Simulation summary

TiSn9O20 (C2/m, no. 12), oxygen self-interstitial (O_i) by r2SCAN with HSE06 band edges => number of unpaired electrons (q = +2) 0.00, number of unpaired electrons (q = +1) 1, number of unpaired electrons (q = 0) 0.00, number of unpaired electrons (q = -1) 1, number of unpaired electrons (q = -2) 0.00
Ni0.75Pt0.25Ge (Pnma, no. 62), random alloy by DFT-r2SCAN => E_f -0.3 eV/atom
V3GaC2(10-11) slab (P6_3/mmc, no. 194), Ga (out of GaC) termination above V, V, C (out of GaC), V, C, GaC and V by DFT-r2SCAN => work function 4.3 eV
Sr2LaPt(001) slab (P4/nmm, no. 129), Sr termination above Sr and Pt by DFT-r2SCAN => azimuthally averaged tensile surface stress 0.2 N/m